Calculated properties

TM gives a neutral Cu-on-Sn antisite in Ag2CuSn (space group P4/mmm) (32-atom cell) an electronic density of states near the Fermi level (within about 0.4 eV) of 0.295 states/eV per atom.